DFT results

## kyanite-type Al2GeO5 in P-1, No. 2
HSE06 hybrid DFT results
calculated band gap: 6.0 eV